When substitutional Hf on the Zr site (Hf_Zr) (7-fold site) in CoZr₃Si₃ (space group C2/m) (1 in 18) is calculated with DFT (r2SCAN), the D(E) averaged from about 0.4 eV below to about 0.4 eV above E_F is 0.508 states/eV per atom.
We ran DFT (r2SCAN) on a neutral Ni vacancy in Fe8Pt3Ni (space group Pmmm) (48-atom cell) and found that its D(E) averaged from about 0.4 eV below to about 0.4 eV above E_F is 0.653 states/eV per atom, its spin polarization P close to the Fermi level is -64.61 %, its net spin magnetisation per cell is 103.2 μ_B and its largest atomic spin magnetic moment is 3.185 μ_B.
When Ga₄N₃P (space group R3m) is calculated with hybrid DFT (HSE06), the D(E) averaged from about 0.4 eV below to about 0.4 eV above E_F is 0.037 states/eV per atom.
When a neutral Au monovacancy (V_Au) (site 1 of 3) in AlAu₈ (space group C2/m) (27-atom cell) is calculated with hybrid DFT (HSE06), the D(E) averaged from about 0.4 eV below to about 0.4 eV above E_F is 0.261 states/eV per atom.
When substitutional Nb on the Ti site (Nb_Ti) in Ti₄O₅ (space group I4/m) (1 in 16) is calculated with hybrid DFT (HSE06) (remark: doubtful: the cell isn't fully relaxed), the D(E) averaged from about 0.4 eV below to about 0.4 eV above E_F is 0.236 states/eV per atom.
When a neutral Ag interstitial in Sc3Ag4Ge2 (space group P31m) (27-atom cell) is calculated with OFR2, the D(E) averaged from about 0.4 eV below to about 0.4 eV above E_F is 0.405 states/eV per atom.
We ran AM05 on a neutral Hf-on-Rh antisite defect (Hf_Rh) in In₃Rh₂Hf₃ (space group P31m) (48-atom cell) and found that its D(E) averaged from about 0.4 eV below to about 0.4 eV above E_F is 0.547 states/eV per atom.
When Na substituting for Zr in Zr2InN (space group P63/mmc) (1 in 16) is calculated with HISS, the D(E) averaged from about 0.4 eV below to about 0.4 eV above E_F is 0.284 states/eV per atom.
We ran HISS on a neutral Ge-on-Ga antisite defect (Ge_Ga) (4-fold site) in Ga₃Zn₄Sr₂Ge (space group C222) (30-atom cell) and found that its D(E) averaged from about 0.4 eV below to about 0.4 eV above E_F is 0.281 states/eV per atom.
We ran optB86b-vdW on FeHfB₄ (space group Cmmm) and found that its D(E) averaged from about 0.4 eV below to about 0.4 eV above E_F is 0.344 states/eV per atom.
We ran DFT (r2SCAN) on substitutional Hf on the Ti site (Hf_Ti) in Rh₃Ti (space group Pm3̄m) (1 in 8) and found that its D(E) averaged from about 0.4 eV below to about 0.4 eV above E_F is 0.834 states/eV per atom.
We ran BLYP on Ir₁₀NbZr (space group C2/m) and found that its D(E) averaged from about 0.4 eV below to about 0.4 eV above E_F is 0.866 states/eV per atom.
We ran HISS on Zn₆Cu₂Mg (space group C2/m) and found that its D(E) averaged from about 0.4 eV below to about 0.4 eV above E_F is 0.204 states/eV per atom.
When Mo₃Nb₂Ti (space group Cmm2) is calculated with DFT (PBEsol), the D(E) averaged from about 0.4 eV below to about 0.4 eV above E_F is 0.943 states/eV per atom.
We ran r²SCAN+SOC on substitutional Ti on the Ta site (Ti_Ta) in ReTaSi (space group P31m) (1 in 9) and found that its D(E) averaged from about 0.4 eV below to about 0.4 eV above E_F is 0.523 states/eV per atom.
When substitutional Si on the Ge site (Si_Ge) in Ir₂Ti₃Ge₃ (space group P6̄2m) (1 in 9) is calculated with HSE12s, the D(E) averaged from about 0.4 eV below to about 0.4 eV above E_F is 0.477 states/eV per atom.